Computed values

## CrVO4-type gallium(III) phosphate
r2SCAN meta-GGA results
remark: without LO-TO splitting
highest Γ-point phonon frequency: 1172 cm-1

## BaMgGa (P4/nmm, No. 129)
GGA-PBEsol results
current spin polarization P (majority minus minority): 0.0 %
ω_p,mid/ω_p,min: 3.0

## NaZnSn (P4/nmm)
phonons alone in PBEsol, at 300 K results
electron mean free path at 300 K: 6.6 nm

## Heusler MgPd2Sb
r2SCAN meta-GGA results
cell volume per atom: 17 Å³ per atom

## CaZn(SCN)4 (P-1, No. 2)
r2SCAN meta-GGA results
remark: without LO-TO splitting
highest Γ-point phonon frequency: 2167 cm-1

## Cs2Na2ZrTe4 (C222, No. 21)
r²SCAN+rVV10 results
remark: without LO-TO splitting
highest Γ-point phonon frequency: 248 cm-1

## CaCrB4 (Cmmm, No. 65)
r2SCAN meta-GGA results
magnetization M: 0.0 μ_B/atom

## OsSiS (Pmn21, No. 31)
r2SCAN meta-GGA results
cell volume per atom: 15 Å³ per atom